Calculated properties

Calculations on In3LaSc2 (space group #123) with DFT (PBEsol) yield an electronic density of states near the Fermi level (within about 0.4 eV) of 0.755 states/eV per atom.
Calculations on the (001) face of Nb5PtRu6 (space group #71) (12.7 Å film) with HISS yield a workfunction of 4.62 eV.